Computed values

crystal & case & theory & maximum W-F bond length within the adsorbate [angstrom] \\
\hline
WF6 on Si-terminated tetragonal WSi2(112) in the presence of preadsorbed iodine (4.8 × 10¹⁴ atoms/cm²) & 1.24 nm² surface supercell & rev-vdW-DF2 & 1.86 \\